| formula | space group | case | theory | remark | electronic density of states near the Fermi level (within about 0.2 eV) [states/eV per atom] |
|---|---|---|---|---|---|
| YHfPt4Ga2 | P-6m2 | (11-20) surface plane, film thickness 4.3 Å | r²SCAN | doubtful | 0.471 |
| Pd3Au3Cu2 | Immm | - | r²SCAN+SOC | - | 0.286 |